First-principles data

Q: What does MACE-MPA-0 (machine-learned potential) give for GeMg3O6Zn2 (P3m1, No. 156)?
A: The volume is 12.9 Å³/atom.

Task: estimate the GGA-PBEsol result for LaLuO6Ti2 (I-42m, No. 121) (cell parameters taken from LaLuAl2O6).
Answer: calculated band gap 0.00 eV